Calculated properties

According to SCAN, the gold palladium arsenide AuPd₅As (P4/mmm) has a near-Fermi-level density of states (DOS, window half-width ≈ 0.2 eV) of 0.449 states/eV per atom.

At the HSE12s level, the zirconium titanium lead sulfide ZrTiPbS₂ (Cmcm) shows a near-Fermi-level density of states (DOS, window half-width ≈ 0.2 eV) of 0.561 states/eV per atom.

At the DFT-r2SCAN level, Ga2Al2As3Bi (R3m) shows a near-Fermi-level density of states (DOS, window half-width ≈ 0.2 eV) of 0.026 states/eV per atom.

At the DFT-PBEsol level, K₂VI₃F (Immm) shows a near-Fermi-level density of states (DOS, window half-width ≈ 0.2 eV) of 0.383 states/eV per atom, a spin polarisation near the Fermi level of 100 % and a highest spin moment of any atom of 2.292 Bohr magnetons.

At the rMS-RPBEl level, infinite-layer CaCuO₂ shows a near-Fermi-level density of states (DOS, window half-width ≈ 0.2 eV) of 0.175 states/eV per atom and a mean magnitude of the group velocity on the Fermi surface of 6.819 10⁵ m/s.

At the DFT-HSE06 level, L12 TiIr3 (Pm-3m) shows a near-Fermi-level density of states (DOS, window half-width ≈ 0.2 eV) of 0.486 states/eV per atom and a mean magnitude of the group velocity on the Fermi surface of 5.732 10⁵ m/s.

At the DFT-PBEsol level, the yttrium zirconium palladium antimonide YZrPd₂Sb₂ (P3̄m1) shows a near-Fermi-level density of states (DOS, window half-width ≈ 0.2 eV) of 0.625 states/eV per atom, a polycrystalline shear modulus in the Voigt-Reuss-Hill approximation of 36.25 GPa, a Young's modulus (Voigt–Reuss–Hill average) of 97.34 GPa, a C11 of 195.4 GPa, a C12 of 91.50 GPa and a C13 of 84.08 GPa.

At the LAK level, delafossite PdCoO₂ ([0001] axis strained uniaxially by +1%) shows a near-Fermi-level density of states (DOS, window half-width ≈ 0.2 eV) of 0.129 states/eV per atom.

At the OFR2 level, CuAu-type NbIr ([100] axis strained uniaxially by -1.5%) shows a near-Fermi-level density of states (DOS, window half-width ≈ 0.2 eV) of 0.816 states/eV per atom, a mean magnitude of the group velocity on the Fermi surface of 6.230 10⁵ m/s, an energy difference ΔE with respect to the unstrained lattice of 4.582 meV atom⁻¹ and a σ (uniaxial, tension positive) of -5.914 GPa.

According to DFT-r2SCAN, Sc₂VMoGa₂ intermetallic (P4̄m2) has a near-Fermi-level density of states (DOS, window half-width ≈ 0.2 eV) of 0.626 states/eV per atom and a spin polarisation near the Fermi level of 51.52 %.

According to DFT-r2SCAN, Pt₂NiRu₅ intermetallic (I4/mmm) has a near-Fermi-level density of states (DOS, window half-width ≈ 0.2 eV) of 1.194 states/eV per atom.

At the DFT-r2SCAN level, ScTiPtGa (P4mm) shows a near-Fermi-level density of states (DOS, window half-width ≈ 0.2 eV) of 0.774 states/eV per atom, a mean magnitude of the group velocity on the Fermi surface of 2.702 10⁵ m/s, a Drude plasma energy ħω_p averaged over directions of 3.473 eV, a basal-plane Drude plasma energy ħω_p of 2.832 eV, an unscreened plasma frequency along c of 4.488 eV and a ⟨ρλ⟩ (orientational average) of 15.08 10⁻¹⁶ Ω m².

According to PBEsol+SOC, YMn₂Zn intermetallic (R3m) has a near-Fermi-level density of states (DOS, window half-width ≈ 0.2 eV) of 0.823 states/eV per atom and a highest spin moment of any atom of 0.009 Bohr magnetons.

According to r²SCAN+rVV10, BaIrNiAu intermetallic (R3m) has a near-Fermi-level density of states (DOS, window half-width ≈ 0.2 eV) of 0.536 states/eV per atom and a mean magnitude of the group velocity on the Fermi surface of 3.673 10⁵ m/s.

At the optB86b-vdW level, Sr₂FeO₂Cl₂ (I4/mmm) shows a near-Fermi-level density of states (DOS, window half-width ≈ 0.2 eV) of 0.276 states/eV per atom, a spin polarisation near the Fermi level of -71.63 % and a highest spin moment of any atom of 3.090 Bohr magnetons.

At the DFT-HSE06 level, Nb2Al (I4/mmm) shows a near-Fermi-level density of states (DOS, window half-width ≈ 0.2 eV) of 0.859 states/eV per atom and a mean magnitude of the group velocity on the Fermi surface of 3.184 10⁵ m/s.

At the DFT-PBEsol level, Ca₂PdIn intermetallic (P4/mmm) shows a near-Fermi-level density of states (DOS, window half-width ≈ 0.2 eV) of 0.480 states/eV per atom, a polycrystalline shear modulus in the Voigt-Reuss-Hill approximation of 20.99 GPa, a Young's modulus (Voigt–Reuss–Hill average) of 54.96 GPa, a C11 of 75.03 GPa, a C12 of 30.46 GPa and a C13 of 42.58 GPa.

At the HISS level, the hafnium ruthenium nickel silicide HfRuNiSi₂ (I4̄m2) shows a near-Fermi-level density of states (DOS, window half-width ≈ 0.2 eV) of 0.297 states/eV per atom.

At the PBEsol+D3(BJ) level, La₃Zn₂Ga intermetallic (Cmmm) shows a near-Fermi-level density of states (DOS, window half-width ≈ 0.2 eV) of 1.058 states/eV per atom.

At the DFT-PBEsol level, Ru₂CoAl₄ intermetallic (R3̄m) shows a near-Fermi-level density of states (DOS, window half-width ≈ 0.2 eV) of 0.507 states/eV per atom, a polycrystalline shear modulus in the Voigt-Reuss-Hill approximation of 65.47 GPa, a Young's modulus (Voigt–Reuss–Hill average) of 173.7 GPa, a C11 of 272.4 GPa, a C12 of 126.0 GPa and a C13 of 108.1 GPa.

According to DFT-HSE06, the barium chromium nickel arsenide BaCrNiAs₂ (I4̄m2) (P = 12 GPa) (remark: doubtful) has a near-Fermi-level density of states (DOS, window half-width ≈ 0.2 eV) of 0.166 states/eV per atom, a spin polarisation near the Fermi level of 99.80 % and a highest spin moment of any atom of 3.110 Bohr magnetons.

At the optB88-vdW level, the zirconium titanium tantalum nitride ZrTi₂TaN₄ (P2/m) shows a near-Fermi-level density of states (DOS, window half-width ≈ 0.2 eV) of 0.434 states/eV per atom.

According to DFT-PBEsol, the tantalum tungsten germanide TaWGe (P4/nmm) (at the lattice parameters of TaVGe) has a near-Fermi-level density of states (DOS, window half-width ≈ 0.2 eV) of 0.526 states/eV per atom, a Drude plasma energy ħω_p averaged over directions of 5.208 eV, a basal-plane Drude plasma energy ħω_p of 5.952 eV, an unscreened plasma frequency along c of 3.243 eV, a ⟨ρλ⟩ (orientational average) of 10.39 10⁻¹⁶ Ω m² and a resistivity–mean free path product in the basal plane of 8.326 10⁻¹⁶ Ω m².

According to N12, the tantalum titanium carbide TaTi₃C₂ (Pm) has a near-Fermi-level density of states (DOS, window half-width ≈ 0.2 eV) of 0.691 states/eV per atom.